Calculated properties

formula, space group, system, theory, remark, result, measured
Ca3GeSe4, P4/mmm, lattice fixed to that of Ca3SnSe4, DFT (r2SCAN), -, mean distance to the nearest neighbour 2.952 Å; mean distance from the Ge site to its 6 nearest neighbours 2.967 Å, -
ordered Hg0.5Zn0.5Se, P-4m2, "ordered, space group Pm, 67% unlike pairs", hybrid DFT (HSE06), -, calculated band gap 0.90 eV, -
AgAu4PdSn2 intermetallic, Pm, "ordered, space group Pm, 67% unlike pairs", OFR2, -, density of states within about 0.4 eV of the Fermi level 0.338 states/eV per atom, -
LaAuTe2 (lanthanum gold telluride), Pnnm, -, hybrid DFT (HSE06), -, volume 35.0 Å³ per atom, -
BaCaNb2O6 (barium calcium niobium oxide), P4/mmm, -, SevenNet-0 (machine-learned potential), -, formation energy -2.74 eV per atom, -
sudburyite (PdSb), P63/mmc, -, DFT (r2SCAN), -, lattice constant a 4.109 Å; lattice constant c 5.646 Å; density 9.182 g/cm³; mean distance to the nearest neighbour 2.760 Å, "a = 4.078, c = 5.593 Å (NiAs type, 298 K), density 9.41 g/cm³ (sudburyite, calculated from X-ray cell)"
Sn4PbAs2 (tin lead arsenide), P1, -, PET-OMat-S (machine-learned potential), -, bulk modulus 23 GPa, -
hedenbergite (CaFeO6Si2), -, opposite spins on successive (001) layers, hybrid DFT (HSE06), -, calculated smallest direct gap 3.811 eV; largest spin moment on one atom 3.693 μB, -
β-oxygen (O), -, -, PBEsol+D3, doubtful, mean electron effective mass 3.00 electron masses, -
CS2, P42/mnm, at a pressure of 0.5 GPa, HSE06+D3, -, lowest optical phonon at the zone centre (negative if imaginary) 46.78 cm⁻¹, -
Pd2Pt7AuAg intermetallic, Cm, under biaxial strain of -0.5% in the (010) plane, EAM (force field), -, volume 15.1 Å³ per atom, -
GdCuSi (gadolinium copper silicide), P4/nmm, -, BEEF-vdW, -, net magnetic moment 2.40 μB per atom, "GdCuSi (AlB2 type, P6/mmm): saturation moment per atom 2.3 μB"
In, I4/mmm, -, r2SCAN+D3(BJ), -, density of states within about 0.2 eV of the Fermi level 0.400 states/eV per atom; mean Fermi velocity 16.38 10⁵ m/s, -
OsAl2B2, P4/mbm, -, hybrid DFT (HSE06), -, volume 10.3 Å³ per atom, -
Ru6Cu2IrCo6 intermetallic, Cm, "uniaxial ε_[001] = +1.6%, ε⊥ = 0", DFT (r2SCAN), not the ground state, "density of states within about 0.4 eV of the Fermi level 0.988 states/eV per atom; spin polarisation near the Fermi level -9.25 %; largest spin moment on one atom 2.070 μB; energy relative to the unstrained cell 3.940 meV/atom; uniaxial stress, positive in tension 6.232 GPa", -
C4MoSiTi2, P3m1, -, TPSS, doubtful: it includes the strain energy of another functional's geometry, formation energy -0.01 eV per atom, -
Hg3Se3SnTe, Amm2, -, N12, -, formation energy -0.11 eV per atom, -
Ba2OTe, P4/nmm, "-3% (001) biaxial strain, out-of-plane dimension fixed", GAM, -, onset of strong absorption (10 per μm) 2.843 eV; reflectance at 589 nm 21.86 %; refractive index at 589 nm 2.753; extinction coefficient at 589 nm 0.085; refractive index at 193 nm 1.362; extinction coefficient at 193 nm 1.828, -
Hf3PtS8, P-3m1, -, rev-vdW-DF2, -, mean electron effective mass 0.56 electron masses, -
Li4RhAg3 intermetallic, R-3m, -, DFT (PBEsol), -, lowest optical phonon at the zone centre (negative if imaginary) 78.50 cm⁻¹, -
Fe2NiPtSn4V4, I-4, -, DFT (PBEsol), -, elastic constant C13 115.2 GPa; elastic constant C33 258.1 GPa; elastic constant C44 43.68 GPa; Poisson's ratio (Hill average) 0.363; longitudinal speed of sound in a polycrystal 5.107 km/s; transverse speed of sound in a polycrystal 2.367 km/s, -
CuPdTi2 intermetallic, Pm, -, EAM (force field), -, shear modulus (Hill average) 30.83 GPa; Young's modulus (Hill average) 85.23 GPa; Poisson's ratio (Hill average) 0.382; longitudinal speed of sound in a polycrystal 4.818 km/s; transverse speed of sound in a polycrystal 2.104 km/s; elastic Debye temperature 281.7 K, -
ordered Mg0.25Zn0.75O, Pm, -, DFT (PBEsol), -, lattice constant a 5.193 Å; lattice constant b 3.256 Å; lattice constant c 5.609 Å; density 4.979 g/cm³; mean distance to the nearest neighbour 1.971 Å; β of the conventional cell 90.00 °, -
GeLa2MgO6, R-3, under biaxial strain of -1% in the (0001) plane, WC, doubtful, hole mass (harmonic mean over directions) 1.721 m_e, -